| Formula | Space group | Method | Maximum absolute local magnetic moment on Pd (atomic-sphere integration) [μ_B] |
|---|---|---|---|
| LiAgPdF₅ | C2/c, monoclinic | HSE06 | 0.59 |